a free-standing (010) film of 8 cation layers cut from polar orthorhombic (Pca21) ZrO2, polar axis c, with 2 × (O replaced by 2 F) on each face per 27 Å² cell
functional: one-shot HSE06 on r2SCAN+rVV10 orbitals and geometries
remark: not checked against measurements; the k-mesh can miss a band edge
EA (bulk band edge, mean of both faces): 3.02 eV